At the DFT-r2SCAN level, La2 Zn1 (C2/m, No. 12) shows an interband part of Im ε(ω) at a photon energy of 3 eV of 6.1 and an interband part of Im ε(ω) at a photon energy of 5 eV of 4.5.
At the r2SCAN+U level, Mo1 O2 Sc1 (C2/c, No. 15) shows a m*_DOS (electrons) of 0.95 mₑ, a conduction-band effective DOS at 300 K of 2.3e+19 cm⁻³, an energy offset of the next same-spin conduction band of 0.77 eV, an effective mass (holes) of 0.90 mₑ, an effective hole mass for density of states calculations of 3.2 mₑ and an effective density of states at the valence band edge at 300 K of 1.4e+20 cm⁻³.
According to DFT-r2SCAN, Cu1 Pd8 Si2 (C2/m, No. 12) (remark: metallic, and in good metals electrons carry most of the heat) has a B/G of 4.14, a longitudinal sound velocity of 4.62 km/s, a shear wave velocity of 1.98 km/s, an average elastic wave velocity v_m of 2.23 km/s, a θ_Debye of 273 K and a κ_L,min of 0.80 W/mK.
At the r2SCAN+U level, Ge1 Mn1 O5 Pr1 (P-1, No. 2) shows a largest local spin moment inside an atomic sphere, neglecting 4f moments of 3.31 μ_B.